DFT results

amorphous SiO₂ with 4.1 OH/nm², reaction O-H* + (O)2GaMe* → (O)3Ga* + CH4 (later ligand exchange; following O-H* + GaMe3 → O-GaMe2* + CH4 and then O-H* + O-GaMe2* → (O)2GaMe* + CH4; the grafted Ga is bonded to two O of the surface), surface cell area 1.45 nm² by r²SCAN+rVV10 (remark: may be largely strain; one patch of a glass that a learned potential made) → r(Ga-O), bond formed, in the product geometry 1.84 Å
an isolated pair of neutral Ti and Co atoms, lowest electronic state found by scalar-relativistic r²SCAN → energy gap between the two lowest electronic configurations found at 1 Å 0.38 eV, energy gap between the two lowest electronic configurations found at 1.1 Å 0.18 eV, energy gap between the two lowest electronic configurations found at 1.2 Å 0.07 eV, energy gap between the two lowest electronic configurations found at 1.3 Å 0.19 eV, energy gap between the two lowest electronic configurations found at 1.4 Å 0.10 eV, energy gap between the two lowest electronic configurations found at 1.5 Å 0.06 eV
pristine W(110), reaction HfCl4 → HfCl3* + Cl* at a full inhibitor layer of butanethiol (bound by BuSH → C4H9* + S* + ½ H2; 2.7 per nm²), less one molecule per cell,, 1.48 nm² surface unit cell by r²SCAN+rVV10 (remark: not checked against measurements; an unconfirmed saddle) → transition-state energy referenced to the reactants at infinite separation -2.31 eV, ΔE‡ shift of the TS level by the inhibitor (inhibited − uninhibited, best site on each) 0.71 eV
reaction Ru(PhEt)(chd)* → Ru(cyclo[C(CHCH3)CHCHCHCHCH])(chd)* + H* on Ru(0001), PhEt: ethylbenzene, chd: 1,3-cyclohexadiene by harmonic transition-state theory on optB88-vdW//rev-vdW-DF2 (remark: the same calculation in rev-vdW-DF2 missed its lab check on barriers) → log10 of the forward rate constant in s⁻¹ at 200 °C 10.5, log10 of the forward rate constant in s⁻¹ at 300 °C 11.0, log10 of the forward rate constant in s⁻¹ at 400 °C 11.3, lg(k_rev/s⁻¹) at 300 °C, site-normalised, unit coverages -11.6, common logarithm of the reaction probability per molecule striking the surface from the gas at 300 °C 0.0
pristine Mo(110), reaction SiH2(NEt2)2 → SiH(NEt2)2* + H* (SiH2(NEt2)2 = bis(diethylamino)silane) at a full inhibitor layer of (dimethylamino)trimethylsilane (bound by SiMe3(NMe2) → SiC5H14N* + ½ H2; 2.0 per nm²), less one molecule per cell,, 1.54 nm² surface unit cell by r²SCAN+rVV10 → Bader partial charge on the reacting Mo atom in the transition-state structure 0.12 e, Bader partial charge on the reacting Si atom in the transition-state structure 1.85 e, Bader partial charge on the reacting H atom in the transition-state structure -0.42 e
amorphous multicomponent oxide with In, Ga and Zn cations in a mole ratio of 2:1:2, In atom (bonded to 5 O; to 6 O without the defect; 2.40 Å from the defect) at an O vacancy (charge 0; the missing O was bonded to 3 In and 1 Ga; nearest metals Ga at 1.8 Å, In at 2.0 Å, In at 2.4 Å, In at 2.5 Å and Ga at 3.5 Å) by r²SCAN (remark: not checked against measurements; a learned potential made the glass; with the core hole its sign may differ) → In 1s binding energy shift without final-state effects, relative to the In average in the defect-free film -0.03 eV, initial-state In 1s core-level shift (CLS) from the same atom's binding energy in the pristine structure 0.48 eV
Re (rhenium) [P6₃/mmc, No. 194], Zn substituting for Re at the I2 intrinsic stacking fault on (0001) by PBEsol on r²SCAN geometries (remark: not checked against measurements; the reference site may not be converged) → segregation energy at the site closest to the fault plane (negative = bound) 0.138 eV, E_seg at the most stable site near the fault, negative for binding 0.015 eV
α-aluminium oxide [R3̄c, No. 167], Ga–O defect pair (Ga_Al–Oᵢ), charge -2, atom: Ga with 7 O at 1.89 to 2.33 Å, part of the defect by r²SCAN → ground-state Bader charge of Ga 1.98 e